DFT results

| compound | case | functional | remark | result |
|---|---|---|---|---|
| α-quartz SiO2(0001) with 9.7 geminal silanols per nm² after 6.3 OH per nm² were exchanged for F | one impact of a neutral 50 eV Ar atom, incident along the normal, aimed at a point 0.1 Å from the highest Si atom, on a line that passes 1.10 Å from F 0.1 Å above the top and 1.50 Å from O 0.4 Å below the top, slab at 0 K, depths below the host's highest atom, negative above it | r²SCAN molecular dynamics | one trajectory, not a mean | kinetic energy of the projectile at t = 27.9 fs 3.21 eV; kinetic energy of the projectile at t = 47 fs 2.22 eV; kinetic energy of the projectile at t = 68 fs 1.55 eV; kinetic energy of the projectile at t = 92 fs 1.27 eV; kinetic energy of the projectile at t = 141.5 fs 1.31 eV; kinetic energy of the projectile at t = 165.5 fs 1.30 eV |
| hydroxylated monoclinic HfO2(-111), with 2.3 terminal OH, 2.3 bridging OH and 2.3 H2O per nm² | one impact of a neutral 50 eV Ar atom, incident along the normal, aimed at a point 0.1 Å from the highest Hf atom, on a line that passes 1.78 Å from O 1.0 Å below the top and 0.10 Å from Hf 2.1 Å below the top, slab at 0 K, depths below the host's highest atom, negative above it | r²SCAN molecular dynamics | the pseudopotentials make the closest collision's repulsion too high; the total energy wasn't well conserved; one trajectory, not a mean | kinetic energy of the projectile at t = 26.8 fs 11.91 eV; kinetic energy of the projectile at t = 34.1 fs 20.86 eV; kinetic energy of the projectile at t = 40.6 fs 21.24 eV; kinetic energy of the projectile at t = 47 fs 21.30 eV; kinetic energy of the projectile at t = 53.4 fs 21.28 eV |
| Si(100)-(2×1), with one F on each dimer atom | one impact of a neutral 50 eV Ar atom, incident along the normal, aimed at a point 0.1 Å from the highest Si atom, on a line that passes 0.59 Å from F 1.5 Å above the top and 0.10 Å from Si at the top, slab at 0 K, depths below the host's highest atom, negative above it | r²SCAN molecular dynamics | one trajectory, not a mean | kinetic energy of the projectile at t = 25.8 fs 15.13 eV; kinetic energy of the projectile at t = 34.4 fs 8.53 eV; kinetic energy of the projectile at t = 73.3 fs 0.84 eV; kinetic energy of the projectile at t = 114.2 fs 0.32 eV; kinetic energy of the projectile at t = 149.9 fs 0.94 eV; kinetic energy of the projectile at t = 203.9 fs 1.13 eV |